Computed values

Q: What does r²SCAN+rVV10 give for SnCl4 adsorbed on the clean TiN(100) surface (intact molecule, surface coverage 0.86 nm^-2)?
A: The net Bader charge of the adsorbate is -1.49 e and the change in surface work function due to the adsorbate is 1.12 eV.

Task: estimate the LAK on r²SCAN geometries result for an In atom (neighbours O at 2.05, 2.07, 2.13, 2.29 and 2.45 Å; nearest metal Zn at 3.17 Å; 2.66 Å from the defect) at an O vacancy holding two H (charge +1; as two H on metals; the missing O was bonded to 1 Ga and 3 Zn; nearest metals Zn at 1.8 Å, Zn at 1.9 Å, Zn at 2.6 Å, Ga at 3.1 Å and In at 3.4 Å) in amorphous InGaZnO4 (remark: a learned potential made the glass; the structure isn't a minimum in HSE06; the isotropic part lacks core polarization; this form is never the stable one in HSE06).
Answer: a_iso(¹¹⁵In) -80.7 MHz, ¹¹⁵In A-tensor principal value (smallest by absolute value) -78.2 MHz, ¹¹⁵In hyperfine interaction along the principal axis of second-strongest coupling -81.2 MHz and largest-magnitude principal value of the ¹¹⁵In hyperfine tensor -82.6 MHz

Q: What does r²SCAN+rVV10 give for the band of the Co-S stretch of S bonded to C and three Co (mixed with the motion of the slab's own bonds; one mode per cell) at the reacting site after the step EtSH → SEt* + H* (EtSH dissociates at a bond to H) on clean Co(0001) surface (A_cell = 0.8 nm²) (remark: not checked against measurements; the product may have lower forms)?
A: The out-of-plane IR intensity per cell is 0.0 km/mol.

Task: estimate the PBE0-D3(BJ)//ωB97X-D3(BJ) result for the Pt(PF3)⁻ + PF3 channel of dissociative attachment to Pt(PF3)2 in the gas phase (remark: not checked against measurements).
Answer: thermodynamic energy threshold E_thr at 0 K 0.66 eV